Calculated properties

- T-phase (P42/nmc) Hf₀.₅Zr₀.₅O₂ (100) film with 6 layers of metal ions and vacuum on both sides, Miller indices referred to a 3.6 × 3.6 × 5.2 Å cell, alternating Hf and Zr planes, clean surface: r²SCAN+rVV10 (remark: not checked against measurements; the film left that phase as it relaxed, and what it became depends on the search) excess energy per surface area (mean of both faces, relative to the crystal) 1.558 J/m², energy relative to the bulk monoclinic (P21/c) phase 695.6 meV per cation, magnitude of the difference between its faces' vacuum levels 0.00 eV
- zinc-blende AlAs in F-43m, interstitial Si: HSE06 (remark: a lower state may be missing; a charge may not be stable; the guest may have taken a host atom's site; this method missed its lab check) transition level above valence band (+4/+2) 0.13 eV, transition level below conduction band (+4/+2) 1.96 eV, transition level above valence band (-1/-2) 2.01 eV, transition level below conduction band (-1/-2) 0.08 eV